DFT results

Crystal & Symmetry & Case & Theory & Remark & Result \\
\hline
amorphous phase of Ta$_{30}$Si$_{45}$N$_{25}$ & - & melt-quenched & r²SCAN on PBEsol geometries & a learned potential made the glass & D(E$_F$) 0.31 states/(eV atom) \\
Ir & Fm-3m & free-standing 0.92 nm diameter [111] nanowire, 31 atoms per repeat & PBEsol on rescaled r²SCAN geometries & a lower magnetic state may have been missed; functionals differ widely on its moments & electronic density of states at the Fermi energy, N(E$_F$) 1.76 states/(eV atom) \\
Al & Fm-3m & randomly placed interstitial O atoms, 12.0 per 100 lattice sites & r²SCAN on PBEsol geometries & - & electronic density of states at the Fermi energy, N(E$_F$) 0.33 states/(eV atom) \\
RuAl & Pm$\bar{3}$m & freestanding 1.9 nm (110) film, 9 atomic layers, with 7.9 O atoms/nm² adsorbed in an ordered layer on the top face & r²SCAN & magnetic here, unlike the bulk, perhaps spuriously; functionals differ widely on its moments & DOS(E$_F$) normalised by the number of atoms in the conductor 0.747 states/(eV atom) \\
Pd2Si & P-62m & randomly placed Pd atoms on Si sites, 12.2 per 100 lattice sites, or 37% of the Si sites & LDA on PBEsol geometries & the lattice partly rebuilt itself on relaxing; a cell changed shape, which a film might not allow & electronic density of states at the Fermi energy, N(E$_F$) 0.48 states/(eV atom) \\
Hf2Si & I4/mcm & randomly placed Si vacancies, 6.2 per 100 lattice sites, or 19% of the Si sites & GGA-PBEsol & - & electronic density of states at the Fermi energy, N(E$_F$) 0.53 states/(eV atom) \\
IrSi & Pnma & anti-site disordering, long-range order parameter 0.50, where 1 is ordered and 0 random & LDA on PBEsol geometries & the lattice partly rebuilt itself on relaxing; a cell changed shape, which a film might not allow; not fully relaxed & electronic density of states at the Fermi energy, N(E$_F$) 0.36 states/(eV atom); E − E$_{perfect}$ per atom 0.324 eV/atom \\
CoSi$_2$ & Fm$\bar{3}$m & random vacancies on the Si sublattice, 12.1 per 100 lattice sites, or 18% of the Si sites & r²SCAN on PBEsol geometries & the lattice partly rebuilt itself on relaxing; a cell changed shape, which a film might not allow; not fully relaxed & electronic density of states at the Fermi energy, N(E$_F$) 0.34 states/(eV atom) \\
Os & P6$_3$/mmc & freestanding 1.08 nm (0001) film, 5 atomic layers & PBEsol on rescaled r²SCAN geometries & - & electronic density of states at the Fermi energy, N(E$_F$) 1.13 states/(eV atom) \\
IrAl & Pm$\bar{3}$m & freestanding 2.96 nm (110) film, 14 atomic layers & r²SCAN & - & electronic density of states at the Fermi energy, N(E$_F$) 0.210 states/(eV atom) \\
RhSi & Pnma & free-standing 0.58 nm diameter [010] nanowire, 6 atoms per repeat, as Rh3Si3 & r²SCAN & - & electronic density of states at the Fermi energy, N(E$_F$) 0.512 states/(eV atom) \\
W$_2$N & I4$_1$/amd & random vacancies on the N sublattice, 3.1 per 100 lattice sites, or 9% of the N sites & r²SCAN on PBEsol geometries & - & electronic density of states at the Fermi energy, N(E$_F$) 0.49 states/(eV atom) \\
Au & Fm$\bar{3}$m & free-standing wire, 0.57 nm across and running along [100],, 6 atoms per repeat & RPBE on rescaled r²SCAN geometries & partly reconstructed from the ideal cut & electronic density of states at the Fermi energy, N(E$_F$) 0.223 states/(eV atom) \\
Al3Li & Pm-3m & randomly placed Li atoms on Al sites, 5.8 per 100 lattice sites, or 8% of the Al sites & GGA-PBEsol & - & electronic density of states at the Fermi energy, N(E$_F$) 0.34 states/(eV atom) \\
NiSi$_2$ & Fm$\bar{3}$m & freestanding 0.72 nm (100) film, 5 atomic layers, both faces Si-terminated & RPBE on rescaled r²SCAN geometries & - & electronic density of states at the Fermi energy, N(E$_F$) 0.368 states/(eV atom) \\
TiSi$_2$ & Cmcm & anti-site disordering, long-range order parameter 0.75, where 1 is ordered and 0 random & r²SCAN on PBEsol geometries & - & electronic density of states at the Fermi energy, N(E$_F$) 0.38 states/(eV atom); E − E$_{perfect}$ per atom 0.237 eV/atom \\